Simulation summary

Y4Al2O9 (P21/c), (110) surface, ending in O (out of 3 O) over Y, 2 O (out of 3 O) and O, from the bulk band edges; HSE06; ionization potential (IP): 6.95 eV
akermanite Ca2MgSi2O7(100) slab, top layer O, then Ca, from the bulk band edges; r²SCAN; ionization potential (IP): 7.67 eV
Cd2GeSiAs4(110) slab (I-4, tetragonal), top layer As, then CdGe, from the bulk band edges; r2SCAN+rVV10; ionization potential (IP): 5.07 eV
β-BiFeO3(010) slab, top layer half a layer of BiO, then O, from the bulk band edges; r2SCAN+U; ionization potential (IP): 5.30 eV
B2SeS2(100) slab (I41md, tetragonal), top layer B (out of BS), then S (out of BS) and B2Se2S2, from the bulk band edges; r²SCAN; ionization potential (IP): 6.09 eV
Sm2Ta2O7Cl2 (C2/m), (001) surface, ending in O over SmO2, from the bulk band edges; HSE06 (remark: 4f levels left out); ionization potential (IP): 7.70 eV
Mg2SnSe4(010) slab (Pnma, orthorhombic), top layer half a layer of MgSe2, then MgSnSe2, from the bulk band edges; r2SCAN+rVV10; ionization potential (IP): 5.83 eV
TiSnO4(100) slab (I41md, tetragonal), top layer O, then TiSnO2, from the bulk band edges; HSE06; ionization potential (IP): 8.49 eV
NiSb2O4 (P42/mbc), (100) surface, ending in SbO2 (out of Sb2O2) over Sb (out of Sb2O2) and O, from the bulk band edges; HSE06; ionization potential (IP): 7.21 eV
farringtonite-type MgCo2(PO4)2(010) slab, top layer half a layer of Mg, then O, from the bulk band edges; r2SCAN+U; ionization potential (IP): 6.63 eV
CuHg2AlTe4(010) slab (Pmn21, orthorhombic), top layer Hg2Te2, then CuAlTe2, from the bulk band edges; HSE06; ionization potential (IP): 5.21 eV
beta-NbON(100) slab, top layer O, then Nb, from the bulk band edges; r²SCAN; ionization potential (IP): 7.19 eV
RhBO3 (R-3c), (10-11) surface, ending in half a plane of BO over O, from the bulk band edges; HSE06; ionization potential (IP): 7.17 eV
ν-SmBO3(010) slab, top layer O, then O and SmB, from the bulk band edges; r²SCAN (remark: 4f levels left out); ionization potential (IP): 7.58 eV
Wadsley–Roth Nb9O21(PO4) (I-4, tetragonal), (120) surface plane, top layer O, then O, O, O and O, from the bulk band edges; HSE06; ionization potential (IP): 9.35 eV
Nb2Ru3Ge2 (R3m), (10-11) surface, ending in Ge over Ru, Nb, Ru, Ge and Ru, from the bulk band edges; r²SCAN; ionization potential (IP): 4.47 eV